Task: estimate the DFT-PBEsol result for a (100)-oriented TiVO4 surface (Cmmm) (12.9 Å film).
Answer: DOS near EF (about ±0.2 eV) 0.293 states/eV per atom, spin polarization near EF 95.67 % and largest single-site spin moment (m_max) 0.942 μ_B

Task: estimate the DFT-PBEsol result for 4H-Ag (P63/mmc).
Answer: DOS near EF (about ±0.2 eV) 0.274 states/eV per atom and average vF 13.51 10⁵ m/s

Q: What does DFT-PBE give for Fe2RuPb (Fm-3m)?
A: The DOS near EF (about ±0.2 eV) is 1.141 states/eV per atom, the average vF is 2.886 10⁵ m/s, the spin polarization near EF is -49.36 % and the largest single-site spin moment (m_max) is 2.258 μ_B.

Q: What does DFT-PBEsol give for Hf2CN (R-3m)?
A: The DOS near EF (about ±0.2 eV) is 0.228 states/eV per atom.

Task: estimate the DFT-PBE result for BaTaS3 (P63/mmc).
Answer: DOS near EF (about ±0.2 eV) 0.282 states/eV per atom

Task: estimate the DFT-PBEsol result for the (11-20) surface of delafossite PdCoO2 (R-3m) (8.4 Å film).
Answer: DOS near EF (about ±0.2 eV) 0.535 states/eV per atom, spin polarization near EF -27.96 % and largest single-site spin moment (m_max) 1.363 μ_B

Q: What does DFT (r2SCAN) give for the (010) surface of HfZrNbN3 (Imm2) (9.0 Å film) (remark: doubtful)?
A: The DOS near EF (about ±0.2 eV) is 0.301 states/eV per atom.

Task: estimate the DFT-PBE result for the (100) surface of B19 MoIr (Pmma) (6.7 Å film).
Answer: DOS near EF (about ±0.2 eV) 1.150 states/eV per atom